Calculations on monoclinic Ba2SrAl2P4 [C2/m] with r2SCAN+rVV10 yield an effective mass of electrons along the crystallographic b axis of 0.17 mₑ, an electron effective mass along the c axis of 0.65 mₑ and a me* (⊥ bc) of 1.2 mₑ.

With r2SCAN+rVV10, we obtain for tetragonal MgMn3Te4 [P-4m2] an ab-plane effective electron mass of 1.3 mₑ and an electron effective mass along the c axis of 12 mₑ.

With r²SCAN, we obtain for monoclinic AgMoO2(PO4) [P2_1/c] an electron effective mass at 2° from the a axis of 3.8 mₑ, an effective mass of electrons along the crystallographic b axis of 14 mₑ and an electron effective mass at 2° from the normal to the ab plane of 22 mₑ.

With r²SCAN, we obtain for Li2Ag4P6O18·2H2O [P-1] a me* at 18° from [1−1−1] of 0.56 mₑ, a me* at 21° from b of 0.58 mₑ and a me* at 19° from [1−11] of 0.68 mₑ.

Calculations on triclinic TlNpSn2Cl8 [P-1] with r2SCAN+rVV10 yield a me* at 22° from b of 24 mₑ and an electron effective mass at 24° from the a axis of 35 mₑ.

Calculations on monoclinic Rb4GeSiS6 [Cm] with r2SCAN+rVV10 yield a me* at 21° from [101] of 0.92 mₑ, an effective mass of electrons along the crystallographic b axis of 0.95 mₑ and a conduction-band effective mass along the [10−1] axis of 4.6 mₑ.

Calculations on monoclinic CaCrAs2O7 [P2_1/c] with r2SCAN+U yield a me* at 2° from [101] of 0.52 mₑ, a me* at 12° from [10−1] of 0.53 mₑ and an effective mass of electrons along the crystallographic b axis of 0.56 mₑ.

With r²SCAN, we obtain for monoclinic Ag3PdF7 [Cm] an effective electron mass at 12° to the a* axis of 1.9 mₑ, an effective mass of electrons along the crystallographic b axis of 3.5 mₑ and an electron effective mass at 12° from the c axis of 4.0 mₑ.